DFT results

At the r²SCAN+rVV10 level, La5CaS6 (C2/m) shows a ⟨q_Bader⟩(Ca) of 1.46 e, a ⟨q_Bader⟩(La) of 1.59 e and a ⟨q_Bader⟩(S) of -1.56 e. According to r²SCAN+rVV10, Bi2Ag2Ba (P4/nmm) has an ω_p of 4.00 eV, a √⟨v_F²⟩ of 7.58 ×10⁵ m/s, a ρλ of 25.1 ×10⁻¹⁶ Ω m², a minimum plasma frequency of 1.62 eV, a maximum plasma energy ħω_p of 4.76 eV and a best-axis ρλ of 18.1 ×10⁻¹⁶ Ω m². At the r²SCAN level, Rh5NiMg6 (Immm) shows an imaginary dielectric function ε_2 (interband only) at 3 eV of 8.1 and an imaginary dielectric function ε_2 (interband only) at 5 eV of 6.2. At the r²SCAN level, BaGeF6 (R-3m) shows a r2SCAN band gap without spin-orbit coupling of 7.18 eV. According to HSE, VTiNaTe4 (P1) has a calculated band gap E_g of 0.00 eV. According to r²SCAN, NbO2 (P-1) has a C24 of -2.1 GPa, a C25 of 6.7 GPa, a C26 of -36.4 GPa, a C34 of -8.7 GPa, a C35 of 6.5 GPa and a C36 of -31.1 GPa. At the r²SCAN+rVV10 level, InNaK2P2 (Ibam) shows a V_zz at the K nucleus of -1.20 ×10²¹ V/m², an electric field gradient asymmetry η at the potassium nucleus of 0.19, an unsigned quadrupole coupling constant (QCC) of K of 1.75 MHz, a highest ν_NQR(K) of 0.883 MHz, a V_zz at the Na nucleus of 0.84 ×10²¹ V/m² and an electric field gradient asymmetry η at the sodium nucleus of 0.22. At the r²SCAN level, Sr2Ni3RhSn4 (P-4m2) shows a calculated E_gap with SO coupling of 0.00 eV. According to r²SCAN, YTa2Ru3 (P4/mmm) has an Y 4d partial density of states at the Fermi level per eV per Y atom of 0.42, a Ta 5d partial density of states at the Fermi level per eV per Ta atom of 0.24 and a Ru 4d partial density of states at the Fermi level per eV per Ru atom of 0.19. At the r²SCAN+rVV10 level, AuCuRb2I6 (C2/m) shows a NN Cu–I separation of 2.47 Å, a NN Au–I separation of 2.68 Å and a NN Rb–I separation of 3.65 Å. According to r²SCAN, In14Mg20K3 (Pm-3m) has a volume-specific absorption cross-section σ_abs/V of a small sphere in H₂O (400–700 nm) of 8.7 μm²/μm³ and a volume-specific absorption cross-section σ_abs/V of a small sphere in H₂O (700–1350 nm) of 3.4 μm²/μm³. At the r²SCAN level, Y3Zr3CuTe2 (P-62m) shows a ⟨q_Bader⟩(Y) of 1.40 e, a ⟨q_Bader⟩(Zr) of 0.44 e, a ⟨q_Bader⟩(Cu) of -2.07 e and a ⟨q_Bader⟩(Te) of -1.73 e.